{"compound": "monoclinic AuAgCl4", "space_group": "C2/c", "system": "biaxial ε∥ = +1%, (001) plane", "method": "r2SCAN+D3(BJ)", "calculated Eg [eV]": 0.8}
{"compound": "orthorhombic Au2RbPSe4", "space_group": "I222", "system": "1.5 GPa", "method": "HISS", "calculated Eg [eV]": 2.0}
{"compound": "cubic In2Cu6N", "space_group": "Fm-3m", "system": "cell parameters taken from Ni6In2N", "method": "HSE", "calculated Eg [eV]": 0.0}
{"compound": "rhombohedral ordered Mg0.2Zn0.8S0.8Se0.2", "space_group": "R3m", "method": "LC-ωPBE", "calculated Eg [eV]": 7.6}